crystal	symmetry	system	theory	result
AlAs (aluminum arsenide)	F-43m	As recoil, 17.2 eV transferred to an atom coordinated to 4 Al, single event, 144 atoms per cell, 0 K, initial momentum along [0.75 0.4 1], 54° off the direction to a bonded atom, As lying 3.8 Å downrange at a lateral offset of 1.4 Å	r2SCAN molecular dynamics	PKA displacement at t = 6.4 fs 0.42 Å; PKA displacement at t = 8.13 fs 0.53 Å; PKA displacement at t = 13.45 fs 0.87 Å; PKA displacement at t = 19.02 fs 1.20 Å; PKA displacement at t = 26.86 fs 1.65 Å; PKA displacement at t = 40.01 fs 2.31 Å
Sb2Te3	-	Te recoil, tetradymite structure, recoil atom with 3 Sb bonds, 140-atom supercell at 0 K, r2SCAN+rVV10 equilibrium lattice, kicked along [-1 0.34 0.66 -0.45], 100° off the nearest bond, line of flight 1.7 Å from the Te atom 3.5 Å ahead, one trajectory, recoil energy 17.2 eV	r2SCAN molecular dynamics	PKA displacement at t = 77.66 fs 3.08 Å; PKA displacement at t = 116.51 fs 3.45 Å; PKA displacement at t = 176.63 fs 3.44 Å; PKA displacement at t = 266.63 fs 3.66 Å; PKA displacement at t = 394.13 fs 3.36 Å; PKA displacement at t = 589.13 fs 2.55 Å